Calculated properties

ordered SnS1.5Se0.5 (space group Cm) by r2SCAN+D3(BJ) => formation energy from the elements -0.54 eV/atom
(110) HfRhCuAl surface (space group F-43m), 8.8 Å film by DFT (PBEsol) => near-Fermi-level density of states (DOS, window half-width ≈ 0.2 eV) 0.566 states/eV per atom
ZrMoZn4 (space group F-43m), neutral antisite zirconium on the zinc sublattice (ZrZn), 24-atom cell by HSE12 (remark: doubtful: the average over energy may be far from the value at the Fermi level itself, and can even change the other way) => near-Fermi-level density of states (DOS, window half-width ≈ 0.4 eV) 0.348 states/eV per atom
MgCd3S2Se2 (space group R3m), silver-on-magnesium substitution (AgMg), 1 in 4 by r2SCAN+D4 (remark: doubtful: the moment doesn't fit the electron count, so bands are partly filled on this k-mesh) => net spin magnetization integrated over the cell 0.556 μ_B, largest local magnetic moment (spin contribution) 0.142 μ_B
(100) TiIrCoGe surface (space group I-4m2), 3.8 Å film by r2SCAN+rVV10 => vacuum work function 3.70 eV
PtPdSe4 (space group C2/m) by r2SCAN+D3(BJ) => volume per atom 22.3 Å³ per atom
TiV5Sn2 (space group P-4m2), neutral tin vacancy (Vac_Sn), 32-atom cell, from the pure elements by DFT (r2SCAN) => formation energy E_f 3.45 eV
Ba2CuGa3Ge4 (space group C222), indium-on-gallium substitution (InGa) (4-fold site), 1 in 9 by DFT (r2SCAN) => length of lattice vector c 10.24 angstrom, ⟨d⟩ from the doped site to its 4 NNs 2.742 angstrom, lattice volume change on a per-atom basis 1.322 %
Sr3MoO6 (space group R-3), scandium-on-strontium substitution (ScSr), 1 in 12 by PBEsol+DMFT => largest persistent d-electron local moment in the paramagnet 0.864 μ_B, largest instantaneous d-shell moment m_inst 1.640 μ_B
(110) Mo2RuCu surface (space group P4mm), 6.7 Å film by DFT (PBEsol) => E_surf 2.42 J m-2
YAg2Al (space group Fm-3m), zinc-on-silver substitution (ZnAg), 1 in 32 by r2SCAN+D3(BJ)+SOC (remark: doubtful: the k-mesh, or the interpolation on it, may be too coarse) => near-Fermi-level density of states (DOS, window half-width ≈ 0.4 eV) 0.411 states/eV per atom
CsLiCdSe2 (space group I-4m2) by PET-OMAD-S (machine-learned potential) => volume per atom 27.4 Å³ per atom
YCo2In (space group Pmma), (001) surface, 21.2 Å film by HISS => near-Fermi-level density of states (DOS, window half-width ≈ 0.2 eV) 0.253 states/eV per atom, spin polarization near the Fermi level 29.59 %, largest local magnetic moment (spin contribution) 2.122 μ_B
Nb4VRu (space group P4/mmm), platinum-on-ruthenium substitution (Pt_Ru), 1 in 4 by DFT (PBEsol) => near-Fermi-level density of states (DOS, window half-width ≈ 0.4 eV) 0.946 states/eV per atom
Si6Ge5Sn (space group P-4m2), arsenic-on-germanium substitution (AsGe) (site 3 of 3), 1 in 20 by DFT (r2SCAN) => energy of substitution 0.40 eV
Cd5S4Se (space group I-4) by HISS+SOC => calculated band-gap energy 2.33 eV
Ba2Sc2O5 (space group Pbam), lead-on-barium substitution (PbBa), 1 in 8 by hybrid DFT (HSE06) (remark: doubtful: it includes the strain energy of another functional's geometry) => energy of substitution 4.01 eV
ordered Hf0.5Zr1.5S3 (space group C2/m), carbon-on-sulfur substitution (CS) (site 2 of 2), 1 in 18 by hybrid DFT (HSE06) (remark: doubtful: the cells may differ in a second way, such as a distortion that only some of them made, so their differences needn't come from the stated change) => near-Fermi-level density of states (DOS, window half-width ≈ 0.4 eV) 0.225 states/eV per atom
Nb4CoPtAl6 (space group P-3m1) by DFT (PBEsol) => volume per atom 14.9 Å³ per atom
La5Pb3Sb (space group P63/mcm), neutral Sb vacancy, 36-atom cell, from the pure elements by PET-OMAD-S (machine-learned potential) => formation energy E_f 1.97 eV
ScPt2Zn (space group I-4m2) by hybrid DFT (HSE06) => near-Fermi-level density of states (DOS, window half-width ≈ 0.4 eV) 0.266 states/eV per atom
Hf2TiAl3 (space group P63/mmc), (10-10) surface, 9.2 Å film by DFT (PBEsol) => E_surf 1.80 J m-2
Mg3TiRh4 (space group R-3m) by PET-OMAD-S (machine-learned potential) => lowest zone-center optical phonon frequency (negative if imaginary) 116.8 1/cm
2H-SnS2 (space group P-3m1), bismuth-on-tin substitution (BiSn), 1 in 9 by r2SCAN+D3(BJ) => cell length a 3.684 angstrom, length of lattice vector c 5.939 angstrom, ⟨d⟩ from the doped site to its 6 NNs 2.702 angstrom, lattice volume change on a per-atom basis 1.433 %